First-principles data

[r2SCAN+D3(BJ)] C₂₀H₁₀N₄O₂ in No. 2: length of lattice vector a = 3.675 Å, unit-cell parameter b = 6.613 Å, lattice constant c = 14.73 Å, ρ = 1.586 g cm⁻³, average nearest-neighbor distance = 1.169 Å, minimum first-shell distance around H = 1.027 Å
[M08-SO] palmierite-type Ba₃Nb₂O₈ in No. 166: calculated minimum vertical band gap = 8.270 eV
[SCAN] CsAsCl₆ in No. 216, on the lattice of CsVCl6 (remark: doubtful): hole effective mass (harmonic mean over directions) = 2.204 m0
[DFT-PBEsol] caesium selenite in No. 150: lowest zone-centre optic mode frequency (negative when imaginary) = -27.81 1/cm, mean electronic dielectric constant ε∞ = 2.878, mean long-wavelength refractive index = 1.696, birefringence n∥ − n⊥ relative to the optic axis = -0.058
[PET-OMat-S (machine-learned potential)] ScRuAl₅ in No. 123: G_VRH = 60.31 GPa, Young's modulus (Voigt–Reuss–Hill average) = 150.4 GPa, elastic stiffness constant C11 = 183.9 GPa, elastic stiffness constant C12 = 37.32 GPa, elastic stiffness constant C13 = 73.35 GPa, elastic stiffness constant C33 = 154.3 GPa
[BEEF-vdW] PdPt₄Ni₃ in No. 139: DOS near EF (about ±0.2 eV) = 1.342 states/eV per atom, spin polarization around the Fermi energy = -49.34 %, max. atomic spin moment ms = 0.834 μ_B
[vdW-DF-cx] Cd₄SSe₂Te in No. 38, at 2 GPa: average volume per atom = 27.7 Å^3/atom
[DFT (LDA)] Mn2Co3Au3 in Pmmm (remark: doubtful: it includes the strain energy of another functional's geometry): heat of formation = 0.22 eV/atom
[PET-OMAD-S (machine-learned potential)] Sn₇Ge₅ in No. 8: average volume per atom = 23.4 Å^3/atom
[DFT-r2SCAN] In₆AlSb₇ in No. 160, +2% uniaxial strain along [0001]: mean transverse strain ε_trans = -0.413 %
[DFT-HSE06] TiNi₅Cu₂ in No. 139, +1.6% biaxial strain in the (001) plane: DOS near EF (about ±0.2 eV) = 0.194 states/eV per atom, strain energy = 2.378 meV/atom, mean in-plane normal stress in the tension-positive convention = 2.120 GPa
[DFT-r2SCAN] Ti₅Co₆Ni in No. 71, +1.5% shear strain between [010] and [100]: DOS near EF (about ±0.4 eV) = 0.738 states/eV per atom, strain energy = 0.634 meV/atom, shear component of the stress tensor = 1.098 GPa
[PET-MAD-S 1.6 (machine-learned potential)] Pb₂ZnSnTe₄ in No. 123 (remark: without LO-TO splitting): highest optical phonon frequency at Γ = 135 1/cm
[rev-vdW-DF2] MoF6 in Pnma, -0.75% uniaxial strain along [001]: strain energy = 0.112 meV/atom, uniaxial normal stress (compression negative) = -0.150 GPa
[DFT-HSE06] MgHgTe₂ in No. 31: calculated minimum vertical band gap = 1.322 eV, hole effective mass (harmonic mean over directions) = 0.424 m0
[DD-r2SCANH] AgH₂OCl in No. 51, -2% biaxial strain in the (001) plane: calculated minimum vertical band gap = 4.311 eV, median photon energy hν for optical transitions = 11.94 eV
[DFT-HSE06] Mg3Pt2In2 in R-3m: calculated band gap = 0.00 eV
[SCAN+rVV10] BaTiP₂ in No. 166: heat of formation = -1.09 eV/atom
[DFT-r2SCAN] Pb₃SiO₅ in No. 140: heat of formation = -1.81 eV/atom
[r2SCAN+D3(BJ)-ATM] Lu₂ScAlO₆ in No. 12: calculated minimum vertical band gap = 4.536 eV
[DFT-r2SCAN] Sc₆GaSi in No. 187: reflectance at 589 nm = 57.45 %, refractive index n (λ = 589 nm) = 2.467, extinction coefficient k at 589 nm = 3.343, refractive index n (λ = 193 nm) = 1.363, extinction coefficient k at 193 nm = 2.390
[DFT-HSE06] Ga₃Al₂N₂Sb₃ in No. 8, on the lattice of Ga3Al2N2As3: calculated band gap = 0.00 eV
[DFT-r2SCAN] CrB-type YGe in Cmcm: polycrystalline shear wave velocity = 3.139 km s⁻¹, θD from elastic constants = 365.1 K
[DFT-PBEsol] InScAl2N4 in P3m1, on the lattice of InGaAl2N4: average nearest-neighbor distance = 1.932 Å, average nearest-neighbor distance at the 4-coordinate Sc site = 2.011 Å
[DFT (LDA)] double perovskite strontium aluminum tantalate in No. 225, +1.5% biaxial strain in the (110) plane: electron effective mass = 0.76 m0
[rev-vdW-DF2] TaTe2 in P63/mmc: DOS near EF (about ±0.4 eV) = 0.615 states/eV per atom
[DFT-r2SCAN] FeSi-type PtAl, +1.5% uniaxial strain along [110]: ρ = 12.64 g cm⁻³, average nearest-neighbor distance = 2.596 Å, minimum first-shell distance around Pt = 2.591 Å, maximum first-shell Pt–neighbour separation r_max = 2.646 Å, mean transverse strain ε_trans = -0.470 % [measured: unstrained PtAl (P213): density = 12.8 g/cm³ (X-ray)]
[RPA@r2SCAN] Hf₂CuAs₄ in No. 115: heat of formation = -0.62 eV/atom
[DFT-r2SCAN] rutile vanadium(IV) oxide in No. 136, +1.5% uniaxial strain along [110]: net magnetization = 0.33 Bohr magnetons per atom
[OFR2] Co₃Ni₇ in No. 12: calculated band gap = 0.00 eV
[B3PW91] RbTlAg₂Te₂ in No. 164: calculated minimum vertical band gap = 1.512 eV
[DFT-PBEsol] MgTiAg₄ in No. 65: calculated band gap = 0.00 eV